DFT results

In7Te10 [R32, No. 155], pressurized to 4.5 GPa by CAM-B3LYP -> calculated bandgap energy 4.16 eV